Computed values

compound & symmetry & theory & result \\
\hline
Pd2Zn3Al & C2/c & r2SCAN & V$_{zz}$ at the Pd nucleus -4.21 ×10²¹ V/m²; electric field gradient asymmetry η at the palladium nucleus 0.14; Pd quadrupolar coupling constant C$_{Q}$ (absolute value) 67.2 MHz; max. NQR freq. (Pd) 20.1 MHz; V$_{zz}$ at the Al nucleus -0.57 ×10²¹ V/m²; electric field gradient asymmetry η at the aluminum nucleus 0.22 \\
BiSe$_{2}$ & No. 12 & r2SCAN+rVV10 & V$_{zz}$ at the Bi nucleus -31.1 ×10²¹ V/m²; electric field gradient asymmetry η at the bismuth nucleus 0.05; Bi quadrupolar coupling constant C$_{Q}$ (absolute value) 317 MHz; max. NQR freq. (Bi) 52.8 MHz \\
AuPd$_{5}$P & No. 123 & r2SCAN & V$_{zz}$ at the P nucleus 0.91 ×10²¹ V/m²; electric field gradient asymmetry η at the phosphorus nucleus 0.00 \\
Ga$_{3}$ZnMg$_{3}$ & No. 12 & r2SCAN & V$_{zz}$ at the Zn nucleus 3.65 ×10²¹ V/m²; electric field gradient asymmetry η at the zinc nucleus 0.30; Zn quadrupolar coupling constant C$_{Q}$ (absolute value) 10.8 MHz; max. NQR freq. (Zn) 3.17 MHz \\
Ti$_{2}$CAs & No. 194 & r2SCAN & V$_{zz}$ at the As nucleus -11.4 ×10²¹ V/m²; electric field gradient asymmetry η at the arsenic nucleus 0.00; As quadrupolar coupling constant C$_{Q}$ (absolute value) 85.9 MHz; max. NQR freq. (As) 42.9 MHz \\
FeI$_{2}$Br & No. 44 & r2SCAN+U+rVV10 & V$_{zz}$ at the Br nucleus 23.2 ×10²¹ V/m²; electric field gradient asymmetry η at the bromine nucleus 0.11; Br quadrupolar coupling constant C$_{Q}$ (absolute value) 173 MHz; max. NQR freq. (Br) 86.7 MHz \\
Cs$_{4}$H$_{4}$SeO$_{16}$S$_{3}$ & No. 1 & r2SCAN & V$_{zz}$ at the Se nucleus 10.8 ×10²¹ V/m²; electric field gradient asymmetry η at the selenium nucleus 0.31 \\
USc$_{2}$Rb$_{2}$Se$_{6}$ & No. 12 & r2SCAN+rVV10 & V$_{zz}$ at the Rb nucleus -5.46 ×10²¹ V/m²; electric field gradient asymmetry η at the rubidium nucleus 0.06; Rb quadrupolar coupling constant C$_{Q}$ (absolute value) 17.6 MHz; max. NQR freq. (Rb) 8.82 MHz; V$_{zz}$ at the Sc nucleus 0.151 ×10²¹ V/m²; electric field gradient asymmetry η at the scandium nucleus 0.25 \\